Computed values

Calculations on Bi substituting for Te (site 1 of 2) in In4Te2SeS (R3m) (on 1 of 8 sublattice sites) with optB86b-vdW (remark: doubtful: the moment doesn't fit the electron count, so bands are partly filled on this k-mesh) yield a total spin magnetic moment of the cell of 0.529 Bohr magnetons and a max. atomic spin moment ms of 0.188 Bohr magnetons.
Calculations on Al substituting for B in bandylite (H4CuBO4Cl) (on 1 of 4 sublattice sites) with WC yield a total spin magnetic moment of the cell of 4 Bohr magnetons and a max. atomic spin moment ms of 0.671 Bohr magnetons.
With CAM-B3LYP, we obtain for In4AsPSb2 (I-4) a computed bandgap of 2.6 eV.
Calculations on AlBiS2 (C2/m) with HISS (remark: doubtful) yield a N(E) within ~0.4 eV of EF of 0.114 states/eV per atom.
With PBEsol, we obtain for the neutral Ga vacancy (site 2 of 3) in HfFe6Ga6 (Immm) (pure-element reservoirs, 26-atom supercell) a formation energy of 2.6 eV.
Calculations on the neutral Ni vacancy (next to 6 Ga and 4 Ni) in ScNi5Ga7 (C2) (pure-element reservoirs, 26-atom supercell) with PBEsol yield a formation energy of 1.5 eV.
With mTASK, we obtain for the neutral In vacancy in In2GaAl3Sb6 (Pmm2) (supercell of 48 atoms) (remark: doubtful) a total spin magnetic moment of the cell of 0.313 Bohr magnetons and a max. atomic spin moment ms of 0.057 Bohr magnetons.
With HISS, we obtain for the (001) face of LaSbO4 (C2/c) (10.2 Å thick) an E_vac − E_VBM of 7.3 eV.
With HSE06, we obtain for Sc substituting for La in LaPd4Al (Cmmm) (on 1 of 6 sublattice sites) a substitution energy E_sub of 1.1 eV.
Calculations on the (110) face of RuPt (P4/mmm) (7.6 Å thick) with vdW-DF-cx (remark: doubtful: it includes the strain energy of another functional's geometry) yield a surface energy γ of 3.0 J m-2.
Calculations on the (11-20) face of SnGe3Se3Te (R3m) (8.1 Å thick) with PBEsol yield a surface energy γ of 0.3 J m-2.
With PBEsol, we obtain for Ni5Al3 (Pbam) a formation energy from the elements of -0.6 eV atom⁻¹.